2H-SiC (space group P63mc) by PBEsol on HSE06 bands + SOC (remark: doubtful) => electron mobility at 300 K (in the basal plane) 1400 cm²/(V s), electron mobility at 300 K (across the stress, on average) 1400 cm²/(V s) [measured: SiC (4H, P63mc): electron mobility 980 cm²/(V s) (298 K); SiC (6H, P63mc): electron mobility 400 cm²/(V s) (in the basal plane, 300 K, donor density 1e16 cm-3)]
ScAgSe2 (space group C2/m) by PBEsol on HSE06 bands + SOC => electron mobility at 300 K (in the basal plane) 45.26 cm²/(V s), electron mobility at 300 K (along c) 29.96 cm²/(V s), hole mobility at 300 K (mean over directions) 156.4 cm²/(V s), hole mobility at 300 K (in the basal plane) 179.5 cm²/(V s), hole mobility at 300 K (along c) 110.2 cm²/(V s)
zinc oxide (space group R3m, rhombohedral) by PBEsol on HSE06 bands + SOC (remark: doubtful) => electron mobility at 300 K (in the basal plane) 372.6 cm²/(V s), electron mobility at 300 K (across the stress, on average) 372.6 cm²/(V s) [measured: ZnO (wurtzite, P63mc): electron mobility 150 cm²/(V s) (single crystal, in the basal plane, 300 K, Hall mobility); ZnO (zincite, P63mc): electron mobility 200 cm²/(V s) (lattice mobility)]
Zr3N4 (space group R-3m) by PBEsol on HSE06 bands + SOC => electron mobility at 300 K (in the basal plane) 43.76 cm²/(V s), electron mobility at 300 K (along c) 38.00 cm²/(V s), hole mobility at 300 K (mean over directions) 211.2 cm²/(V s), hole mobility at 300 K (in the basal plane) 204.8 cm²/(V s), hole mobility at 300 K (along c) 224.1 cm²/(V s)